Calculated properties

Q: What does GGA-PBEsol give for orthorhombic ZrGeH3 (Cmcm) (fixed ZrPbH3 cell)?
A: The density of states within about 0.2 eV of the Fermi energy is 0.209 states/eV per atom.

Q: What does PBE+D3(BJ) give for rhombohedral Pb5C4Ge (R3m) (at a pressure of 3 GPa)?
A: The density of states within about 0.2 eV of the Fermi energy is 0.189 states/eV per atom.